Computed values

Task: estimate the r²SCAN result for Nb₅Ga₃ in I4/mcm (no spin).
Answer: density ρ 8.27 g/cm^3, crystal binding energy relative to isolated atoms 5.49 eV per atom and DOS at EF 0.558 per eV per atom

Task: estimate the r²SCAN result for cubic Laves phase YIr₂.
Answer: density ρ 14.68 g/cm^3, decomposition energy (negative if stable) -151 meV atom⁻¹, crystal binding energy relative to isolated atoms 7.00 eV per atom and DOS at EF 0.52 per eV per atom

Q: What does r²SCAN give for Er₂Os₃Ir in P6₃/mmc?
A: The density ρ is 17.31 g/cm^3, the decomposition energy (negative if stable) is -14 meV atom⁻¹ and the DOS at EF is 0.80 per eV per atom.

Q: What does r²SCAN+rVV10 give for SrMg₅P₄ in P3̄m1?
A: The density ρ is 2.63 g/cm^3, the decomposition energy (negative if stable) is 20 meV atom⁻¹ and the crystal binding energy relative to isolated atoms is 3.49 eV per atom.

Task: estimate the r²SCAN result for Fe₆CoAl in P4/mmm.
Answer: density ρ 7.43 g/cm^3, decomposition energy (negative if stable) 24 meV atom⁻¹, crystal binding energy relative to isolated atoms 4.67 eV per atom and DOS at EF 0.40 per eV per atom

Q: What does r²SCAN give for Y₃HfN₄ in Cmmm?
A: The density ρ is 7.60 g/cm^3, the decomposition energy (negative if stable) is 10 meV atom⁻¹, the crystal binding energy relative to isolated atoms is 6.70 eV per atom and the DOS at EF is 0.14 per eV per atom.

Task: estimate the r²SCAN result for Fe₃NiP₂ in Pmc2₁.
Answer: density ρ 7.29 g/cm^3, decomposition energy (negative if stable) 57 meV atom⁻¹, crystal binding energy relative to isolated atoms 4.56 eV per atom and DOS at EF 0.39 per eV per atom

Task: estimate the r²SCAN result for Hf₂ZrSi₂ in Pmc2₁.
Answer: density ρ 9.20 g/cm^3, decomposition energy (negative if stable) 1 meV atom⁻¹, crystal binding energy relative to isolated atoms 6.43 eV per atom and DOS at EF 0.68 per eV per atom

Task: estimate the r²SCAN+U result for inverse trirutile Cr2WO6 in P42/mnm.
Answer: density ρ 6.81 g/cm^3 and decomposition energy (negative if stable) -19 meV atom⁻¹
When it is measured, the density is 6680 kg/m³.

Task: estimate the r²SCAN result for ScGaO₃ in P6₃cm.
Answer: density ρ 4.97 g/cm^3, decomposition energy (negative if stable) -1 meV atom⁻¹ and crystal binding energy relative to isolated atoms 6.05 eV per atom

Task: estimate the r²SCAN result for SbAs in R3m.
Answer: density ρ 6.11 g/cm^3, decomposition energy (negative if stable) -2 meV atom⁻¹, crystal binding energy relative to isolated atoms 2.70 eV per atom and DOS at EF 0.10 per eV per atom
As measured, SbAs (hexagonal, R-3m) has a density of 6 g/cm³ (298 K).

Task: estimate the r²SCAN result for BaPtIn2 in Cmcm.
Answer: density ρ 8.61 g/cm^3, decomposition energy (negative if stable) -21 meV atom⁻¹, crystal binding energy relative to isolated atoms 3.90 eV per atom and DOS at EF 0.41 per eV per atom

Task: estimate the r²SCAN+rVV10 result for In₂BiSe in I4₁/amd.
Answer: density ρ 7.84 g/cm^3, decomposition energy (negative if stable) 45 meV atom⁻¹, crystal binding energy relative to isolated atoms 2.92 eV per atom and DOS at EF 0.28 per eV per atom

Q: What does r²SCAN give for MoFe₂B₄ in Immm?
A: The density ρ is 7.11 g/cm^3, the decomposition energy (negative if stable) is 30 meV atom⁻¹, the crystal binding energy relative to isolated atoms is 5.99 eV per atom and the DOS at EF is 0.31 per eV per atom.

Q: What does r²SCAN+rVV10 give for Ba₂ZnSe₃ in Pnma?
A: The density ρ is 5.40 g/cm^3, the decomposition energy (negative if stable) is -16 meV atom⁻¹ and the crystal binding energy relative to isolated atoms is 4.25 eV per atom.

Q: What does r²SCAN give for TiVN in P4/nmm?
A: The density ρ is 5.69 g/cm^3, the decomposition energy (negative if stable) is -23 meV atom⁻¹, the crystal binding energy relative to isolated atoms is 6.06 eV per atom and the DOS at EF is 0.43 per eV per atom.